crystal  space group  system  theory  remark  result
La$_{2}$AgSi$_{3}$ (lanthanum silver silicide)  Fmmm  neutral lanthanum monovacancy (next to 2 Ag and 10 Si), 24-atom cell  optB88-vdW  -  N(E) within ~0.4 eV of E$_{F}$ 0.468 states/eV per atom
SrPd2GaSi  P4/nmm  neutral Si vacancy, 40-atom cell  MS0  -  N(E) within ~0.4 eV of E$_{F}$ 0.495 states/eV per atom
intermetallic NbIrZn  P-62m  gallium atom occupying a zinc lattice site, 1 in 9  r2SCAN+SOC  -  N(E) within ~0.4 eV of E$_{F}$ 0.624 states/eV per atom
intermetallic TiCuAl$_{6}$  Cmmm  -  HSE  -  N(E) within ~0.4 eV of E$_{F}$ 0.248 states/eV per atom
PtAu8Ag6  R-3  -  vdW-DF2  -  N(E) within ~0.4 eV of E$_{F}$ 0.270 states/eV per atom
Ag$_{3}$BiSe$_{4}$ (silver bismuth selenide)  C2/m  -  GGA-PBEsol  -  N(E) within ~0.4 eV of E$_{F}$ 0.397 states/eV per atom
Ba$_{3}$Ga$_{4}$Si$_{2}$ (barium gallium silicide)  C2/m  germanium atom occupying a silicon lattice site, 1 in 6  GGA-PBEsol  -  N(E) within ~0.4 eV of E$_{F}$ 0.505 states/eV per atom
Mn$_{4}$ZnGaC$_{2}$ (manganese zinc gallium carbide)  P-6m2  -  GGA-PBEsol  -  N(E) within ~0.4 eV of E$_{F}$ 0.644 states/eV per atom; spin polarisation near the Fermi level -12.68 %; largest on-site spin moment 1.870 Bohr magnetons
HfUN$_{2}$ (hafnium uranium nitride)  P4/mmm  -  HISS  -  N(E) within ~0.4 eV of E$_{F}$ 0.495 states/eV per atom; alloy formation enthalpy from the Fm-3m parent compounds UN and HfN 188.1 meV per atom
intermetallic Ir$_{7}$Pt  Fm-3m  neutral oxygen interstitial, 32-atom cell  LDA  -  N(E) within ~0.4 eV of E$_{F}$ 1.057 states/eV per atom
WTiSn$_{2}$S$_{8}$ (tungsten titanium tin sulfide)  C2/m  neutral sulfur-on-tin antisite, 24-atom cell  r²SCAN  doubtful: the cell's symmetry or starting geometry may have kept it from a lower structure  N(E) within ~0.4 eV of E$_{F}$ 0.316 states/eV per atom
CaCo$_{6}$Sb$_{4}$ (calcium cobalt antimonide)  P-6m2  lead atom occupying an antimony lattice site (9-fold site), 1 in 12  r²SCAN  -  N(E) within ~0.4 eV of E$_{F}$ 0.613 states/eV per atom; spin polarisation near the Fermi level -24.32 %
BaCu$_{2}$GaS$_{4}$ (barium copper gallium sulfide)  I-42m  neutral carbon interstitial, 32-atom cell  r2SCAN+SOC  -  N(E) within ~0.4 eV of E$_{F}$ 0.329 states/eV per atom
Cu3 Sb1 Te4  Pmn2$_{1}$  bismuth atom occupying an antimony lattice site, 1 in 4  HSE  -  N(E) within ~0.4 eV of E$_{F}$ 0.274 states/eV per atom
intermetallic Sc$_{3}$Cu$_{4}$Sn$_{2}$  P31m  neutral tin-on-scandium antisite, 27-atom cell  r²SCAN  -  N(E) within ~0.4 eV of E$_{F}$ 0.502 states/eV per atom
Gd$_{2}$C$_{3}$ (gadolinium sesquicarbide)  I-43d  barium atom occupying a gadolinium lattice site, 12.5% Ba  HSEsol  -  N(E) within ~0.4 eV of E$_{F}$ 0.299 states/eV per atom; spin polarisation near the Fermi level -12.20 %; total spin magnetic moment of the cell 51.67 Bohr magnetons; largest on-site spin moment 7.141 Bohr magnetons
intermetallic CoNi$_{5}$Zn$_{6}$  Cmmm  -  r²SCAN  -  N(E) within ~0.4 eV of E$_{F}$ 0.423 states/eV per atom
Re1 S7 Se1 W3  P3m1  -  GFN1-xTB (tight binding)  -  N(E) within ~0.4 eV of E$_{F}$ 0.284 states/eV per atom
Ta9Pd25Si2  C2  far pair  MS-B86bl  -  N(E) within ~0.4 eV of E$_{F}$ 0.492 states/eV per atom
MgHf$_{4}$InN$_{2}$ (magnesium hafnium indium nitride)  P-6m2  neutral nitrogen monovacancy, 32-atom cell  r²SCAN  -  N(E) within ~0.4 eV of E$_{F}$ 0.484 states/eV per atom
ZrCuGe (zirconium copper germanide)  I4/mmm  -  LDA  -  N(E) within ~0.4 eV of E$_{F}$ 0.341 states/eV per atom
BaAg2Al  P63/mmc  Pd substituting for Ag, 1 in 16  HISS  -  N(E) within ~0.4 eV of E$_{F}$ 0.453 states/eV per atom
intermetallic HfTaWSn  Pm  -  GGA-PBEsol  -  N(E) within ~0.4 eV of E$_{F}$ 0.605 states/eV per atom; alloy formation enthalpy from the P21/m parent compounds HfW$_{2}$Sn and HfTa$_{2}$Sn -37.67 meV per atom
Ti3Zn2N  P4132  neutral Zn vacancy, 24-atom cell  MS0  -  N(E) within ~0.4 eV of E$_{F}$ 0.896 states/eV per atom